Q: What does DFT-LDA give for indium-site cadmium in monoclinic InGa3P3Sb (space group #6) (on 1 of 4 sublattice sites)?
A: The calculated energy gap between occupied and unoccupied states is 0.000 eV.

Q: What does WC give for HgZn3SeTe3 (space group Amm2)?
A: The calculated energy gap between occupied and unoccupied states is 0.000 eV.

Task: estimate the HSE06 hybrid DFT result for neutral interstitial fluorine in trigonal In5AlAs4Sb2 (space group #156) (36-atom simulation cell).
Answer: calculated energy gap between occupied and unoccupied states 0.000 eV

Task: estimate the rev-vdW-DF2 result for ε-InSe (space group P-6m2).
Answer: calculated energy gap between occupied and unoccupied states 0.159 eV

Task: estimate the DFT (PBEsol) result for indium-site lead (site 2 of 3) in monoclinic In3GaAl2As6 (space group #8) (on 1 of 9 sublattice sites).
Answer: calculated energy gap between occupied and unoccupied states 0.000 eV

Task: estimate the HSE06 hybrid DFT result for oxygen-site germanium (site 1 of 3) in α-MoO3 (space group #62) (Ge doping level: 4.17%) (remark: doubtful: the moment doesn't fit the electron count, so bands are partly filled on this k-mesh).
Answer: calculated energy gap between occupied and unoccupied states 0.000 eV, total magnetization of the cell 1.5 Bohr magnetons and largest on-site spin moment 0.396 Bohr magnetons

Q: What does HSE06 hybrid DFT give for Mo substituting for Cu in stannite Cu2ZnGeS4 (space group I-42m) (1 in 10)?
A: The calculated energy gap between occupied and unoccupied states is 0.000 eV.

Task: estimate the WC result for nitrogen-site carbon (site 2 of 2) in trigonal In6N2P3As (space group #156) (on 1 of 8 sublattice sites) (remark: doubtful: the moment doesn't fit the electron count, so bands are partly filled on this k-mesh).
Answer: calculated energy gap between occupied and unoccupied states 0.000 eV

Task: estimate the r2SCAN meta-GGA result for calcium-site palladium in cubic pyrochlore Ca2Ta2O7 (on 1 of 8 sublattice sites).
Answer: calculated energy gap between occupied and unoccupied states 0.737 eV

Task: estimate the HSE06 hybrid DFT result for iodine-site selenium (site 3 of 4) in monoclinic Cs2HgI4 (space group #4) (on 1 of 16 sublattice sites).
Answer: calculated energy gap between occupied and unoccupied states 1.349 eV, total magnetization of the cell 1 Bohr magnetons and largest on-site spin moment 0.477 Bohr magnetons

Q: What does CAM-B3LYP give for zinc-site silver (site 6 of 6) in trigonal ZnO (space group #156) (Ag doping level: 5.56%)?
A: The calculated energy gap between occupied and unoccupied states is 3.140 eV, the total magnetization of the cell is 1 Bohr magnetons and the largest on-site spin moment is 0.450 Bohr magnetons.

Q: What does HSE06 hybrid DFT give for Pd substituting for Ag (site 2 of 2) in Ag2CuPTe4 (space group I-4) (1 in 8)?
A: The calculated energy gap between occupied and unoccupied states is 0.000 eV.

Task: estimate the PBE0-1/3 result for rhombohedral InMn2GaO6 (space group #146).
Answer: calculated energy gap between occupied and unoccupied states 2.845 eV and largest on-site spin moment 4.309 Bohr magnetons

Q: What does r2SCAN meta-GGA give for a neutral Si vacancy (next to 1 Si and 3 Sn) in Sn7Ge5Si4 (space group P1) (32-atom cell)?
A: The calculated energy gap between occupied and unoccupied states is 0.000 eV.

Q: What does TPSS give for aluminum-site mercury in orthorhombic AgAlSnSe4 (space group #74) (on 1 of 4 sublattice sites)?
A: The calculated energy gap between occupied and unoccupied states is 0.000 eV.

Task: estimate the r2SCAN meta-GGA result for Ba2SnBi2 (space group Cc).
Answer: calculated energy gap between occupied and unoccupied states 0.195 eV

Task: estimate the HSE06 hybrid DFT result for a neutral gallium monovacancy in orthorhombic Ga2TaSbO8 (space group #65) (24-atom simulation cell).
Answer: calculated energy gap between occupied and unoccupied states 1.853 eV, total magnetization of the cell 3 Bohr magnetons and largest on-site spin moment 0.838 Bohr magnetons

Q: What does DFT-LDA give for a neutral sulfur monovacancy (site 1 of 3) in orthorhombic Pb3SnS4 (space group #31) (32-atom simulation cell)?
A: The calculated energy gap between occupied and unoccupied states is 0.105 eV.

Task: estimate the HSE06 hybrid DFT result for yttrium-site niobium in monoclinic YVO4 (space group #15) (on 1 of 4 sublattice sites).
Answer: calculated energy gap between occupied and unoccupied states 2.009 eV, total magnetization of the cell 2 Bohr magnetons and largest on-site spin moment 0.936 Bohr magnetons

Q: What does DFT-LDA give for a neutral antimony monovacancy in tetragonal Na3SbS4 (32-atom simulation cell)?
A: The calculated energy gap between occupied and unoccupied states is 0.257 eV.

Task: estimate the DD-r2SCANH result for O substituting for F (next to 8 F, 1 La, 1 Na and 2 Sr) in NaSrLaF6 (space group P3) (8.33% O).
Answer: calculated energy gap between occupied and unoccupied states 7.516 eV, total magnetization of the cell 1 Bohr magnetons and largest on-site spin moment 0.928 Bohr magnetons

Q: What does r2SCAN+D3(BJ) give for trigonal Sn4Si3Ge5 (space group #156)?
A: The calculated energy gap between occupied and unoccupied states is 0.000 eV.

Task: estimate the SCAN+rVV10 result for Fe substituting for Ti (site 2 of 2) in HfTi2SiO8 (space group Cmm2) (1 in 4) (remark: doubtful: the moment doesn't fit the electron count, so bands are partly filled on this k-mesh).
Answer: calculated energy gap between occupied and unoccupied states 0.000 eV

Q: What does DD-RSH-CAM give for a neutral aluminum monovacancy (site 6 of 6) in orthorhombic Al6P2As3Sb (space group #25) (24-atom simulation cell) (remark: doubtful: the moment doesn't fit the electron count, so bands are partly filled on this k-mesh)?
A: The calculated energy gap between occupied and unoccupied states is 0.000 eV, the total magnetization of the cell is 0.750 Bohr magnetons and the largest on-site spin moment is 0.095 Bohr magnetons.

Task: estimate the r2SCANh result for a neutral chlorine monovacancy (2-fold site) in triclinic GeFCl (space group #1) (36-atom simulation cell).
Answer: calculated energy gap between occupied and unoccupied states 1.864 eV, total magnetization of the cell 1 Bohr magnetons and largest on-site spin moment 0.119 Bohr magnetons

Task: estimate the r2SCAN meta-GGA result for a neutral tellurium monovacancy (site 2 of 2) in monoclinic Pb5HgTe6 (space group #12) (36-atom simulation cell).
Answer: calculated energy gap between occupied and unoccupied states 0.000 eV

Task: estimate the HSE06 hybrid DFT result for a neutral Ga-on-P antisite (next to 4 Al) in Ga2Al3P3Sb2 (space group Imm2) (30-atom cell).
Answer: calculated energy gap between occupied and unoccupied states 0.000 eV

Task: estimate the DFT (PBEsol) result for Bi substituting for Ge in thortveitite-type In2Ge2O7 (space group C2/m) (1 in 6).
Answer: calculated energy gap between occupied and unoccupied states 0.000 eV

Q: What does DD-RSH-CAM give for a neutral arsenic monovacancy (site 2 of 2) in tetragonal YScAs2O8 (space group #119) (36-atom simulation cell)?
A: The calculated energy gap between occupied and unoccupied states is 1.750 eV, the total magnetization of the cell is 1 Bohr magnetons and the largest on-site spin moment is 0.283 Bohr magnetons.

Q: What does GAM give for a neutral Nb interstitial in Ta7NbC4 (space group P3m1) (48-atom cell)?
A: The calculated energy gap between occupied and unoccupied states is 0.000 eV.

Q: What does HSE06 hybrid DFT give for orthorhombic Rb2Sr4Bi2O9F (space group #47) (pair in the middle configuration) (remark: doubtful: the cell's symmetry or starting geometry may have kept it from a lower structure)?
A: The calculated energy gap between occupied and unoccupied states is 0.000 eV.

Task: estimate the HSE06 hybrid DFT result for antimony-site tellurium (site 1 of 7) in monoclinic In7GaAsSb7 (space group #8) (on 1 of 21 sublattice sites).
Answer: calculated energy gap between occupied and unoccupied states 0.000 eV